- (101̄0) Ti₅In surface (#189), 17.5 Å thin film: r2SCAN surface energy 2.23 J/m2
- (101) LaPd₄Sn₂ surface (#140), 11.7 Å thin film: r2SCAN surface energy 1.20 J/m2
- (100) Mg₂Zn₂Al surface (#127), 16.5 Å thin film: HSEsol (remark: doubtful: it includes the strain energy of another functional's geometry) surface energy 1.08 J/m2
- MgHf2Pt4Zn (R-3m), (10-10) surface, 3.9 Å film: PBEsol surface energy 1.76 J/m2
- (010) Ba₂AuSe surface (#59), 13.1 Å thin film: r2SCAN surface energy 0.37 J/m2
- (001) MgLa₃Al surface (#63), 8.2 Å thin film: BLYP (remark: doubtful: it includes the strain energy of another functional's geometry) surface energy 0.59 J/m2
- (111) Pd₆Zn₂B surface (#225), 13.7 Å thin film: BEEF-vdW (remark: doubtful: it includes the strain energy of another functional's geometry) surface energy 1.21 J/m2
- (0001) Mg₄PdAu₂ surface (#166), 14.6 Å thin film: HSEsol (remark: doubtful: it includes the strain energy of another functional's geometry) surface energy 0.88 J/m2